We ran DFT (PBEsol) on Ta4NbVC3 [P3m1] (remark: without LO-TO splitting) and found that its top zone-centre optical mode is 675 cm⁻¹.